[PBEsol ΔSCF on HSE06 geometries] amorphous SiO2 on amorphous InGaZnO4, added N atom (bonded to 1 H at 1.02 Å and 3 In at 2.14 to 2.18 Å; 1.2 Å into the amorphous InGaZnO4 from the interface) at an O vacancy with added NH (charge 0; 1.6 Å into the amorphous InGaZnO4 from the interface) in a stack (remark: atoms' shifts narrowly missed their lab check; one small model of the interface): N 1s core-electron binding energy (CEBE) relative to Ev of amorphous InGaZnO4, after one-point calibration to experiment = 396.30 eV
[HSE06 ΔSCF on r2SCAN+rVV10 geometries] β-Si3N4(0001) with 6.0 NH2 and 6.0 NH per nm², N atom (in a molecule with no bond to the surface; bonded to H, C and Si; one of 2 alike) of intact adsorbed SiH2(NHtBu)2, coverage 0.67 per nm² (remark: its lab check passed, but had no case like this): binding energy Eb of the nitrogen 1s level with respect to the vacuum level of the surface without adsorbates (calibrated to one measured line) = 402.20 eV, N 1s CLS relative to the substrate component = 1.76 eV
[r2SCAN ΔSCF on r2SCAN+rVV10 geometries] amorphous HfO2 surface at a coverage of 6.7 OH per nm², N atom (bonded to 2 C and Si) of intact adsorbed SiH2(NMe2)2, coverage = 0.84/nm2 (remark: its lab check passed, but had no case like this; one small patch, and a learned potential made the glass): binding energy Eb of the nitrogen 1s level with respect to the vacuum level of the surface without adsorbates (calibrated to one measured line) = 403.37 eV
[HSE06 ΔSCF on r2SCAN+rVV10 geometries] OH-terminated m-ZrO2(-111) (4.5 bridging OH nm⁻²), N atom (bonded to N and C) of intact adsorbed benzotriazole, coverage = 0.75/nm2 (remark: its lab check passed, but had no case like this; at best metastable, as a reacted form is lower; a bond of the surface opens): binding energy Eb of the nitrogen 1s level with respect to the vacuum level of the surface without adsorbates (calibrated to one measured line) = 404.56 eV
[PBEsol ΔSCF on r2SCAN+rVV10 geometries] AlN (10-10) face with all top aluminum sites singly occupied by NH2 and all top nitrogen sites singly occupied by hydrogen, surface N atom (bonded to 3 Al, and to Al of the adsorbate; 1.7 Å below the adsorbate-free surface's top heavy atom) beside the adsorbed product of the step N-AlEt2* + N2H4 → N-AlEt(NHNH2)* + C2H6 (earlier: AlEt3 monomer binds at N-H and loses Et as C2H6), coverage = 1.08/nm2 (remark: its lab check passed, but had no case like this; the product may have lower forms): binding energy Eb of the nitrogen 1s level with respect to the vacuum level of the surface without adsorbates (calibrated to one measured line) = 400.99 eV, N 1s CLS relative to the substrate component = 0.05 eV
[r2SCAN ΔSCF on r2SCAN+rVV10 geometries] hydroxylated α-Al2O3(0001) slab carrying 15.3 bridging OH groups per square nanometer of surface, N atom (in C12H29N3Ta; bonded to C and Ta) of the adsorbed product of the step O-H* + Ta(NtBu)(NEt2)3 → O-Ta(NtBu)(NEt2)2* + HNEt2, coverage = 0.73/nm2 (remark: its lab check passed, but had no case like this; the product may have lower forms): binding energy Eb of the nitrogen 1s level with respect to the vacuum level of the surface without adsorbates (calibrated to one measured line) = 400.32 eV
[PBEsol ΔSCF on r2SCAN+rVV10 geometries] bare Ru(0001), N atom (bonded to 2 C and Zr, and to Ru of the surface; one of 3 alike) of intact adsorbed Zr(NEtMe)4, coverage 0.63 per nm² (remark: its lab check passed, but had no case like this): BE(N 1s) relative to the Fermi edge with single-line experimental calibration = 398.68 eV
[r2SCAN ΔSCF on r2SCAN+rVV10 geometries] bare TiN(100) surface, N atom (in C2H6N; bonded to 2 C, and to Ti of the surface) of the adsorbed product of the step Sn(NMe2)4 → Sn(NMe2)3* + NMe2*, coverage = 0.86/nm2 (remark: its lab check passed, but had no case like this; the product may have lower forms; the hole is probably overscreened in this small cell): BE(N 1s) relative to the Fermi edge with single-line experimental calibration = 397.95 eV, N 1s CLS relative to the substrate component = 0.73 eV, final-state (screening) contribution to the N 1s binding energy shift from the substrate line = 1.05 eV